Computed values

## w-ZnO with a 180° domain wall on (31-40), an IDB* with a kink every 3½ cells, whose step moves those kinks, at -3% biaxial strain across the polar axis
r²SCAN+rVV10 results
remark: this method missed its lab check
wall-normal expansion: 9 pm

## OH-terminated amorphous SiO2 (4.1 OH nm⁻²), reaction O-H* + Mo(NMe2)4 → O-Mo(NMe2)3* + HNMe2 (Mo(NMe2)4 = tetrakis(dimethylamido)molybdenum) at a full inhibitor layer of acetic acid (bound by AcOH + OH* → C2H3O2* + H2O; 3.4 per nm²), less one molecule per cell,, 1.45 nm² cell, gas at 10 Pa
transition-state theory on optB88-vdW//r²SCAN+rVV10 results
remark: not checked against measurements; from a constrained structure, not a true saddle; one patch of a glass that a learned potential made; the slab has a lower form; with estimated vibrations
log10 of net reaction events per site per second at 150 °C, disregarding competing reactions: 4.1
log10 of net reaction events per site per second at 250 °C, disregarding competing reactions: 3.2
log10 of net reaction events per site per second at 350 °C, disregarding competing reactions: 2.0

## isolated neutral N–Ge atom pair, lowest electronic state found, classical scattering by the repulsive part of the potential, N striking Ge at rest, by laboratory energy
scalar-relativistic r²SCAN results
remark: not checked against measurements
nuclear contribution to the stopping cross section at 119 eV: 74.6 eV Å²
nuclear contribution to the stopping cross section at 358 eV: 125 eV Å²
nuclear contribution to the stopping cross section at 1193 eV: 196 eV Å²
nuclear contribution to the stopping cross section at 3579 eV: 258 eV Å²

## amorphous oxide with a metal composition of In:Ga:Zn = 1:2:1, In atom (neighbours O at 2.13, 2.14, 2.17, 2.22 and 2.24 Å; nearest metal Zn at 3.18 Å; 2.02 Å from the defect) at an O vacancy (charge +2; the missing O was bonded to 2 In and 1 Ga; nearest metals Ga at 2.0 Å, In at 2.0 Å, In at 2.9 Å, In at 3.4 Å and Ga at 3.5 Å)
r²SCAN ΔSCF results
remark: not checked against measurements; a learned potential made the glass; includes a lasting rearrangement of the glass; without the cell's charged background, about 0.2 eV higher per unit of positive charge
In 3d BE shift vs. mean In BE of the defect-free film: 0.79 eV

## 3C-SiC [F-43m], Co on Si's site, in its lowest form at each charge
HSE06 hybrid DFT results
remark: not checked against measurements
ΔE_f (q = +1, E_F = E_VBM) at a hydrostatic volume change ΔV/V_0 = -1.5%: -15 meV
ΔE_f (q = +1, E_F = E_VBM) at a hydrostatic volume change ΔV/V_0 = +1.5%: 15 meV
formation energy shift for q = +1 at E_F = E_V under -2% in-plane biaxial strain on (001), energetically preferred orientation: 46 meV
formation energy shift for q = +1 at E_F = E_V under +2% in-plane biaxial strain on (001), energetically preferred orientation: 166 meV
change in defect formation energy at -1% strain under uniaxial stress along [110] for charge state +1, most favorable orientation, Fermi level at the VBM: 60 meV
change in defect formation energy at +1% strain under uniaxial stress along [110] for charge state +1, most favorable orientation, Fermi level at the VBM: 45 meV

## amorphous oxide with a metal composition of In:Ga:Zn = 1:4:1, O atom (bonded to 2 In and 2 Ga; to 1 In and 2 Ga without the defect; 2.44 Å from the defect) at interstitial H (charge -1; as H on metal; nearest metals Ga at 1.6 Å, Ga at 2.2 Å, Ga at 3.2 Å, Ga at 3.3 Å and In at 3.4 Å)
r2SCAN meta-GGA results
remark: such values missed their lab check; a learned potential made the glass; usually not the lowest form at this charge; includes a lasting rearrangement of the glass
¹⁷O NMR quadrupolar coupling parameter C_Q: 3.19 MHz
EFG tensor asymmetry: 0.43

## atomic I surface species on the Al-terminated (110) face of Al3Ta
detailed balance with unit sticking on rev-vdW-DF2 results
remark: this method missed its lab check on binding energies
desorption rate constant at 200 °C, log10(k/s⁻¹): -16.6
desorption rate constant at 300 °C, log10(k/s⁻¹): -11.3
desorption rate constant at 400 °C, log10(k/s⁻¹): -7.6

## bare Co(0001), (ethylcyclopentadienyl)(pyrrolyl)ruthenium adsorbed, 0.84 nm² cell
transition-state theory on r²SCAN+rVV10 results
remark: crowded by its periodic images; the adsorbed molecule has a nearly broken bond
Arrhenius activation energy of molecular desorption at 250 °C: 2.82 eV
log10(A_des / s⁻¹) for molecular desorption at 250 °C: 17.7
log10 of the rate coefficient for molecular desorption in s⁻¹ at 150 °C: -16.0
log10 of the rate coefficient for molecular desorption in s⁻¹ at 250 °C: -9.5
log10 of the rate coefficient for molecular desorption in s⁻¹ at 350 °C: -5.2
log10 of the rate coefficient for molecular desorption in s⁻¹ at 450 °C: -2.1

## clean W(110), reaction PhNMe2 → C8H10N* + H* (by C-H scission; PhNMe2 = N,N-dimethylaniline), 1.13 nm² cell, gas at 10 Pa
transition-state theory on r²SCAN+rVV10 results
remark: this method missed its lab check on sticking probabilities
log10 of net reaction events per site per second at 150 °C, disregarding competing reactions: 4.3
log10 of net reaction events per site per second at 250 °C, disregarding competing reactions: 4.3
log10 of net reaction events per site per second at 350 °C, disregarding competing reactions: 4.3
log10 of net reaction events per site per second at 450 °C, disregarding competing reactions: 4.3

## monoclinic HfO2 [P21/c], interstitial N next to interstitial N, in its lowest form at each charge
HSE06 hybrid DFT results
remark: not checked against measurements
Ω_rel at q = 0: 11.4 Å3
slope of the defect formation energy versus biaxial strain in the (001) plane (tensile positive) for charge state 0: -114 meV/%
formation energy change per unit tensile strain under [100] uniaxial stress, defect charge 0: -39 meV/%

## ZnInGaO4 [R3m], P on O's site, ordered model, (3 Ga + 1 Zn)-coordinated O site, charge -1, no free-carrier scattering, 1e20 defects/cm³, averaged over directions
HSE06 (partly with r²SCAN force constants) + T-matrix and Boltzmann transport results
remark: the same calculation in r2SCAN missed its lab check on dopants that give free carriers; the defect's scattering is probably a little low; the real, disordered material conducts heat much less well
κ_L at 200 K: 25.4 W/m·K
κ_L at 400 K: 12.7 W/m·K
κ_L at 600 K: 8.67 W/m·K

## dissociation of adsorbed Al(CH3CH(CH2)CH3)3 into adsorbed Al(CH3CH(CH2)CH3)2 and CH3CH(CH2)CH3 on Al/Ni-terminated NiAl(110)
harmonic transition-state theory on optB88-vdW//rev-vdW-DF2 results
remark: the same calculation in rev-vdW-DF2 missed its lab check on barriers
log10(k_f/s⁻¹) at 200 °C: 11.2
log10(k_f/s⁻¹) at 300 °C: 11.4
log10(k_f/s⁻¹) at 400 °C: 11.5
base-10 logarithm of the per-site reverse rate constant in s⁻¹ at 300 °C and unit coverages: 8.0
log10 of the reaction probability per gas-surface collision at 300 °C: 0.0